trigonal TaV3C2As2 (P3m1); r²SCAN; volume 12 A^3/atom
rhombohedral Cs4Pm3TmS8 (R-3m); r2SCAN+rVV10; volume 30 A^3/atom
tetragonal YFe4Al8 (I4/mmm); r²SCAN; volume 15 A^3/atom
triclinic Rb3AgO3 (P-1); r²SCAN; volume 21 A^3/atom
hexagonal La3Ni2PdSn3 (P-62m); r²SCAN; volume 23 A^3/atom
rhombohedral V2CS2 (R-3m); r2SCAN+rVV10; volume 14 A^3/atom
tetragonal CePt2In7 (I4/mmm); r²SCAN; volume 23 A^3/atom
orthorhombic CCl3F (Pbca); r2SCAN+rVV10; volume 21 A^3/atom
trigonal GdCoTeO6 (P-31c); r2SCAN+U; volume 12 A^3/atom
monoclinic Na3Mn2HfS6 (C2/m); r²SCAN; volume 19 A^3/atom
monoclinic K3YU2Se6 (C2/m); r2SCAN+rVV10; volume 30 A^3/atom
Y4Rh3Ag (P4/mmm); r²SCAN; volume 21 A^3/atom
orthorhombic YNi2Al10 (Cmcm); r²SCAN; volume 16 A^3/atom
monoclinic K2Y2USe6 (C2/m); r2SCAN+rVV10; volume 31 A^3/atom
monoclinic NaAlNpO5 (C2/c); r²SCAN; volume 14 A^3/atom
LiAcPt2Si2 (P-3m1); r²SCAN; volume 19 A^3/atom
triclinic Fr8CmO6 (P-1); r2SCAN+rVV10; volume 30 A^3/atom
orthorhombic La2SiO4Te (Pbcm); r²SCAN; volume 17 A^3/atom
orthorhombic NaCuThSe3 (Cmcm); r2SCAN+rVV10; volume 25 A^3/atom
monoclinic Y4N2Se2S (C2/m); r²SCAN; volume 22 A^3/atom
cubic HfCu4Sn (F-43m); r²SCAN; volume 15 A^3/atom
orthorhombic BaPd3Sn (Imma); r²SCAN; volume 24 A^3/atom
CsK2OsBr8 (P2/m); r2SCAN+rVV10; volume 31 A^3/atom
rhombohedral Ca2La2Zn3 (R-3m); r²SCAN; volume 29 A^3/atom